Calculated properties

Crystal & Space group & Case & Theory & Remark & Result \\
\hline
CaB2C2 & I4/mcm & neutral C vacancy defect, at the C-rich extreme & r2SCAN & - & defect formation energy 2.67 eV \\
Na2BiUO6 & P21/c & - & r2SCAN & - & nearest neighbours (U–O) 2.07 Å; nearest neighbours (Bi–O) 2.22 Å; nearest neighbours (Na–O) 2.37 Å \\
Cd0.125Zn0.875GeP2 & I-42d & random alloy & HSE06 & - & calculated band gap 1.90 eV \\
La6BO6N3 & Cmcm & (011) surface, ON (out of LaO2N) termination above LaO (out of LaO2N) and La & r2SCAN & - & filled surface states above valence top 0.14 eV; tensile surface stress averaged over directions 0.3 N/m \\
InS & R3m & substitutional Br on the S site, Wyckoff position 3a (0, 0, 0.29) & r²SCAN+rVV10 with HSE06 band edges & - & transition level above valence band (+1/0) 1.62 eV; transition level below conduction band (+1/0) 0.03 eV \\
Al8Ni4Y & I4/mmm & (110) surface, half a plane of Al termination above 2 Al and 2 Ni & r2SCAN & - & work function 4.33 eV \\
HfEr2S5 & Pnma & S vacancy defect, Wyckoff position 8d at (0.1, 0.04, 0.66), chemical potential limit that minimizes the defect formation energy & r²SCAN with HSE06 band edges & further charges may be stable & formation energy with Fermi level at valence band top (charge +2) -1.84 eV; formation energy with Fermi level at valence band top (charge +1) -0.14 eV \\
MgKP3O9 & P-6c2 & O self-interstitial, defect formation energy minimized over growth conditions & r²SCAN with HSE06 band edges & further charges may be stable & formation energy with Fermi level at valence band top (charge 0) 3.04 eV; formation energy with Fermi level at valence band top (charge -1) 4.94 eV; formation energy with Fermi level at valence band top (charge -2) 8.71 eV \\